DFT results

Formula & System & Method & Remark & Result \\
\hline
amorphous In2O3 containing an Cl_i defect & at a site where it rests at charge -1 as a chloride ion, with Cl bonded to In at 2.67 Å, In at 2.84 Å, In at 2.87 Å, In at 2.88 Å, Fermi level at the conduction band minimum, against ½Cl2 & HISS & a learned potential made the glass; not checked against measurements; one site in one model & energy required to form the defect in charge state -1 -1.00 eV \\
O-vacancy defect near the interface between Si2N2O and Si(001) & 2.3 Å into the amorphous Si2N2O from interface 2, at a site bonded to 2 Si, Fermi level at the VBM of Si, against O2 molecules & HISS & one site in one model; includes a wider rearrangement of the stack; not checked against measurements & formation energy of the +2 charge state 6.46 eV; formation energy of the +1 charge state 6.54 eV \\
CCC* on Ir(211) & - & r2SCAN+rVV10//rev-vdW-DF2 & the same calculation in rev-vdW-DF2 missed its lab check & formation energy relative to CH4(g) and H2(g) 4.79 eV \\
W adatom on the bcc W(111) surface & ideal cut & RPBE & not checked against measurements; this ideal face wouldn't be stable in equilibrium & E^f with respect to bulk 0.15 eV \\
MoO(OH)Cl2 adsorbed on Mo(321) & - & rev-vdW-DF2 & this method missed its lab check & E_form using solid Mo and HCl, H2O and H2 gases as references -6.59 eV \\
RhCl(PF3)* on Rh(211) & - & optB88-vdW//rev-vdW-DF2 & the same calculation in rev-vdW-DF2 missed its lab check; some starts fell apart, so it may be short-lived & formation energy relative to Rh(s), HCl(g), HF(g), PH3(g) and H2(g) -4.41 eV \\
substitutional F at the O site in amorphous InGaZnO4 quenched at 270 K/ps & at an O site originally bonded to Ga at 1.89 Å, Zn at 2.04 Å, Zn at 2.04 Å, Zn at 2.10 Å, Fermi level at the conduction band minimum, against ½F2 and ½O2 & HSE06 (relaxed in HSE06) & a learned potential made the glass; not checked against measurements; one site in one model; may include the glass's own relaxation; includes a lasting rearrangement of the glass & energy required to form the defect in charge state -1 0.15 eV \\
CH3CH2C* on Al-terminated Al3Ti(110) & - & r2SCAN+rVV10//rev-vdW-DF2 & the same calculation in rev-vdW-DF2 missed its lab check & formation energy relative to CH4(g) and H2(g) 2.79 eV \\
N_O defect in a-In-Ga-Zn-O with a cation ratio of In:Ga:Zn = 2:1:3 & at an O site originally bonded to Ga at 1.87 Å, Zn at 1.97 Å, Zn at 2.02 Å, Zn at 2.20 Å, Fermi level at the conduction band minimum, against ½N2 and ½O2 & HSE06 (relaxed in HSE06) & a learned potential made the glass; not checked against measurements, and a related check on crystals missed; one site in one model & energy required to form the defect in charge state +1 5.61 eV; energy required to form the defect in charge state 0 4.84 eV; energy required to form the defect in charge state -1 4.03 eV \\
CH3C(CH3)CHC(CH3)CH3 adsorbed on Ru(0001) & - & r2SCAN+rVV10//rev-vdW-DF2 & the same calculation in rev-vdW-DF2 missed its lab check; some starts fell apart, so it may be short-lived & formation energy relative to CH4(g) and H2(g) 4.10 eV \\
CH3CHC adsorbed on Ni-terminated δ-Ni2Si(100) (axes b < a < c) & - & r2SCAN+rVV10//rev-vdW-DF2 & the same calculation in rev-vdW-DF2 missed its lab check & formation energy relative to CH4(g) and H2(g) 2.98 eV \\
CH3N(CH)CHCH(O)N(CH3)CH3 adsorbed on Co(0001) & - & r2SCAN+rVV10//rev-vdW-DF2 & the same calculation in rev-vdW-DF2 missed its lab check & formation energy with CH4(g), NH3(g), H2O(g) and H2(g) as reference species 6.83 eV \\
CN adsorbed on Al-terminated θ-CuAl2(001) & - & RPBE//rev-vdW-DF2 & the same calculation in rev-vdW-DF2 missed its lab check; the surface itself rearranges & E_form (ref. CH4(g), NH3(g), H2(g)) 2.54 eV \\
Al(N(CH3)3) adsorbed on Al/Sc-terminated Al3Sc(111) & - & RPBE//rev-vdW-DF2 & the same calculation in rev-vdW-DF2 missed its lab check & E_form using solid Al and CH4, NH3 and H2 gases as references 2.84 eV \\
F_O defect in a-In-Ga-Zn-O with a cation ratio of In:Ga:Zn = 1:3:6 & at an O site originally bonded to Ga at 1.82 Å, Ga at 1.83 Å, Zn at 1.98 Å, Fermi level at the conduction band minimum, against ½F2 and ½O2 & r2SCAN meta-GGA & a learned potential made the glass; not checked against measurements; one site in one model; the ion has left its site, so it's more like an interstitial near a neutral vacancy & energy required to form the defect in charge state -1 0.55 eV \\
Ta(CH3C(CH2)(CH3)N) adsorbed on N-terminated ε-TaN(10-11) & - & RPBE//rev-vdW-DF2 & the same calculation in rev-vdW-DF2 missed its lab check & E_form using solid Ta and CH4, NH3 and H2 gases as references 3.84 eV \\